crystal; case; functional; remark; result
thermal ALD of Rh on Rh(211) from [RhCl(PF3)2]2, then SiH4; doses: 10 Pa for 2 s then 100 Pa for 10 s, with 5 s purges; a mean-field microkinetic model on optB88-vdW//rev-vdW-DF2 (worse than guessing on published processes); "this model missed its lab check; every site acts as a step edge in the model; some by-products' volatility is assumed; saturation is unsure, as dense layers rebuild the surface; unlimited, CVD-like growth from an endless supply of gas, with solid Rh2P favoured"; "net Rh atom uptake per ALD cycle at 300 °C 64 atoms/nm²; net Rh atom uptake per ALD cycle at 400 °C 78 atoms/nm²"
RhSi deposition by thermal ALD on (011)-oriented, silicon-terminated RhSi (isostructural with MnP, b < a < c) exposed to Rh(CH2CHCH2)3 and then SiH4 in each cycle; doses: 10 Pa for 2 s then 100 Pa for 10 s, with 5 s purges; a mean-field microkinetic model on r²SCAN+rVV10//rev-vdW-DF2 (worse than guessing on published processes); "this model missed its lab check; growth from the precursor alone may be false; the precursor already loosens a ligand as it lands; the model has no sink for the precursor's carbon, so any that stays limits growth; unlimited, CVD-like growth from an endless supply of gas, with solid C favoured"; "net Rh atom uptake per ALD cycle at 400 °C 4.2 atoms/nm²; net Si atom uptake per ALD cycle at 400 °C 5.6 atoms/nm²"